r2SCAN+rVV10 run on CuPtS4 (C2/c) finished: exfoliation energy normalised by in-plane area = 14.1 meV/Å², E_exfoliation = 70 meV per atom, exfoliation energy without layer relaxation = 17.2 meV/Å², exfoliation energy for a more favorable stacking order = 20.4 meV/Å², single-layer electronic density of states at the Fermi energy = 0.46 per eV per atom
r2SCAN+rVV10 run on MgSnN (C2/m) finished: exfoliation energy normalised by in-plane area = 26.1 meV/Å², E_exfoliation = 46 meV per atom, single-layer electronic density of states at the Fermi energy = 0.18 per eV per atom, single-layer work function Φ = 4.26 eV, layer thickness between outermost atomic planes = 6.71 Å
r2SCAN+rVV10 run on Br1 N1 Pa1 (No. 166) finished: exfoliation energy normalised by in-plane area = 16.0 meV/Å², E_exfoliation = 35 meV per atom, exfoliation energy for a more favorable stacking order = 16.3 meV/Å²
r2SCAN+rVV10 run on Cl8 Nb3 (No. 164) finished: exfoliation energy normalised by in-plane area = 15.6 meV/Å², E_exfoliation = 56 meV per atom, vacuum potential jump across the isolated layer = 0.03 eV, net moment μ_net of the free-standing layer = 1 μB per formula unit
r2SCAN+rVV10 run on Ga1 Sr2 (No. 139) finished: exfoliation energy normalised by in-plane area = 47.8 meV/Å², E_exfoliation = 246 meV per atom, single-layer electronic density of states at the Fermi energy = 0.87 per eV per atom, single-layer work function Φ = 2.66 eV, layer thickness between outermost atomic planes = 3.59 Å
r2SCAN+rVV10 run on S1 Te2 Y1 (No. 63) finished: exfoliation energy normalised by in-plane area = 25.3 meV/Å², E_exfoliation = 56 meV per atom, single-layer electronic density of states at the Fermi energy = 0.15 per eV per atom, single-layer work function Φ = 4.65 eV, layer thickness between outermost atomic planes = 8.44 Å
r2SCAN+rVV10 run on H2 O8 P2 Ti1 (No. 14) finished: exfoliation energy normalised by in-plane area = 37.4 meV/Å², E_exfoliation = 47 meV per atom, exfoliation energy without layer relaxation = 49.1 meV/Å², single-layer ionisation potential = 6.97 eV
r2SCAN+U+rVV10 run on I4 Li2 Mn1 (No. 121) finished: exfoliation energy normalised by in-plane area = 10.2 meV/Å², E_exfoliation = 69 meV per atom, single-layer ionisation potential = 6.81 eV
r2SCAN+rVV10 run on Bi1 Ga1 Te1 (No. 8) finished: exfoliation energy normalised by in-plane area = 17.0 meV/Å², E_exfoliation = 81 meV per atom, vacuum potential jump across the isolated layer = 0.56 eV, layer thickness between outermost atomic planes = 4.17 Å, strain ε of the layer when freed from the bulk = 0.0 %
r2SCAN+rVV10 run on Ge1 Mn1 Te3 (No. 148) finished: exfoliation energy normalised by in-plane area = 20.9 meV/Å², E_exfoliation = 87 meV per atom, single-layer electronic density of states at the Fermi energy = 0.49 per eV per atom, single-layer work function Φ = 5.10 eV
r2SCAN+U+rVV10 run on F6 Mn1 Sn2 (No. 164) finished: exfoliation energy normalised by in-plane area = 17.1 meV/Å², E_exfoliation = 59 meV per atom, exfoliation energy without layer relaxation = 36.7 meV/Å², single-layer ionisation potential = 5.26 eV
r2SCAN+rVV10 run on Sb2Se3 (P21/c) finished: exfoliation energy normalised by in-plane area = 22.5 meV/Å², E_exfoliation = 126 meV per atom, single-layer ionisation potential = 5.44 eV
r2SCAN+U+rVV10 run on I6 Mg1 Mn2 (No. 12) finished: exfoliation energy normalised by in-plane area = 12.4 meV/Å², E_exfoliation = 62 meV per atom, single-layer ionisation potential = 6.23 eV
r2SCAN+rVV10 run on Br1 I1 Sc1 (No. 11) finished: exfoliation energy normalised by in-plane area = 11.9 meV/Å², E_exfoliation = 51 meV per atom, exfoliation energy for a more favorable stacking order = 14.2 meV/Å²
r2SCAN+rVV10 run on Pd1 Te4 (No. 53) finished: exfoliation energy normalised by in-plane area = 27.7 meV/Å², E_exfoliation = 111 meV per atom, exfoliation energy for a more favorable stacking order = 28.0 meV/Å², single-layer electronic density of states at the Fermi energy = 0.66 per eV per atom, single-layer work function Φ = 5.01 eV
r2SCAN+rVV10 run on P2O3 (P21), layer: kind 2 of 2 finished: exfoliation energy normalised by in-plane area = 14.8 meV/Å², E_exfoliation = 52 meV per atom, exfoliation energy without layer relaxation = 17.8 meV/Å², single-layer ionisation potential = 6.30 eV
r2SCAN+U+rVV10 run on I4 Mg1 Ti1 (No. 10) finished: exfoliation energy normalised by in-plane area = 12.1 meV/Å², E_exfoliation = 61 meV per atom, single-layer ionisation potential = 5.37 eV
r2SCAN+rVV10 run on Lu1 P1 S4 (No. 14) finished: exfoliation energy normalised by in-plane area = 15.0 meV/Å², E_exfoliation = 50 meV per atom, single-layer ionisation potential = 6.77 eV, monolayer EA = 4.10 eV, layer thickness between outermost atomic planes = 5.13 Å
r2SCAN+rVV10 run on As1 P1 (No. 12) finished: exfoliation energy normalised by in-plane area = 11.2 meV/Å², E_exfoliation = 64 meV per atom, exfoliation energy without layer relaxation = 27.8 meV/Å², exfoliation energy for a more favorable stacking order = 11.7 meV/Å²
r2SCAN+rVV10 run on I1 N1 Th1 (No. 129) finished: exfoliation energy normalised by in-plane area = 17.5 meV/Å², E_exfoliation = 49 meV per atom, single-layer ionisation potential = 6.18 eV
r2SCAN+rVV10 run on O1 Pb1 (No. 186) finished: exfoliation energy normalised by in-plane area = 18.9 meV/Å², E_exfoliation = 65 meV per atom, single-layer ionisation potential = 4.88 eV
r2SCAN+rVV10 run on C5H4N2O4Zn (No. 14) finished: exfoliation energy normalised by in-plane area = 45.9 meV/Å², E_exfoliation = 54 meV per atom, exfoliation energy without layer relaxation = 62.6 meV/Å², single-layer ionisation potential = 5.45 eV, monolayer EA = 1.92 eV
r2SCAN+rVV10 run on Ni2 Pt1 Te6 (No. 12) finished: exfoliation energy normalised by in-plane area = 33.9 meV/Å², E_exfoliation = 150 meV per atom, single-layer work function Φ = 4.53 eV, layer thickness between outermost atomic planes = 2.82 Å, bulk interlayer spacing = 5.29 Å
r2SCAN+U+rVV10 run on Mn1 Mo1 O6 Te1 (No. 18) finished: exfoliation energy normalised by in-plane area = 33.7 meV/Å², E_exfoliation = 51 meV per atom, single-layer ionisation potential = 7.25 eV